Simulation summary

monoclinic CuCsF<sub>5</sub> (space group #12), at the lattice parameters of CsAgF<sub>5</sub>
functional: DFT-PBEsol
average Cu-site bond length (6 nearest neighbors): 1.876 Å

monoclinic ordered K<sub>3</sub>CuI<sub>0.5</sub>Br<sub>1.5</sub> (space group #5)
functional: DFT-HSE06
average Cu-site bond length (6 nearest neighbors): 3.453 Å